| compound | system | functional | hole mass (harmonic mean over directions) [m_e] |
|---|---|---|---|
| zinc-blende Si0.5Sn0.5 | (111) biaxial strain, ε = +0.75% | GLLB-SC | 0.115 |